crystal; symmetry; case; method; remark; result
low quartz (SiO2); -; (S_{O}–V_{O}) defect complex, charge -1, spin 1/2, about C1 symmetry, nucleus: S with 2 Si at 2.07 to 2.15 Å, part of the defect, 2.15 Å from the atom with the most spin; HSE06 hybrid DFT; a lower, rearranged state exists; "³³S nuclear quadrupole coupling constant -21.1 MHz; η_Q 0.85; spin-up minus spin-down electron count in the atom's Voronoi cell 0.029 electrons; s contribution to the site's PAW-sphere spin magnetisation -0.001 electrons; d contribution to the site's PAW-sphere spin magnetisation 0.005 electrons"
wurtzite GaN; P6_3mc; (Li_{Ga}–S_{N}) defect complex, charge +1, spin 1, about Cs symmetry, nucleus: S with 3 Ga at 2.26 to 2.29 Å and 1 Li at 2.29 Å, part of the defect, 3.13 Å from the atom with the most spin; HSE06 hybrid DFT; -; "³³S nuclear quadrupole coupling constant 4.60 MHz; η_Q 0.15; spin-up minus spin-down electron count in the atom's Voronoi cell 0.077 electrons; s contribution to the site's PAW-sphere spin magnetisation 0.007 electrons; spin-up minus spin-down p occupation in the atom's PAW sphere 0.053 electrons; d contribution to the site's PAW-sphere spin magnetisation 0.001 electrons"
baddeleyite-type HfO2; -; (Al_{Hf}–S_{O}) defect complex, charge 0, spin 1/2, on the O site with 3 Hf at a mean 2.08 Å, about C1 symmetry, nucleus: S with 1 Al at 2.25 Å, 1 O at 2.28 Å and 3 Hf at 2.56 to 3.02 Å, part of the defect and with the most spin; r²SCAN on HSE06 geometries; this charge is never the stable one; "³³S nuclear quadrupole coupling constant -29.7 MHz; spin-up minus spin-down electron count in the atom's Voronoi cell 0.464 electrons"
diamond cubic Si; Fd-3m; (S_{Si}–Ni_{i}) defect complex, charge +1, spin 1/2, about C1 symmetry, nucleus: S with 1 Ni at 2.22 Å and 3 Si at 2.29 to 2.49 Å, part of the defect, 2.22 Å from the atom with the most spin; DD-PBE0 on HSE06 geometries; -; "³³S nuclear quadrupole coupling constant 19.2 MHz; spin-up minus spin-down electron count in the atom's Voronoi cell 0.064 electrons"